DFT results

tantalum niobium antimonide (Ta2NbSb) [P4_2/mmc], point defect Ta_Nb^0, calculated in a cell of 32 atoms
functional: vdW-DF3-opt2
density of states within about 0.4 eV of the Fermi energy: 0.583 states/eV per atom

delta-Al3Pd2 [P-3m1], point defect Rh_Al (6-fold site), site fraction 1/27
functional: r2SCAN
density of states within about 0.4 eV of the Fermi energy: 0.311 states/eV per atom

MgIrCuAl intermetallic [F-43m]
functional: PBEsol
remark: doubtful: the k-mesh, or the interpolation on it, may be too coarse
density of states within about 0.4 eV of the Fermi energy: 0.372 states/eV per atom

titanium tantalum silicide (TiTaSi) [P31m], point defect As_Si (6-fold site), site fraction 1/9
functional: LDA
remark: doubtful: the average over energy may be far from the value at the Fermi level itself, and can even change the other way
density of states within about 0.4 eV of the Fermi energy: 0.823 states/eV per atom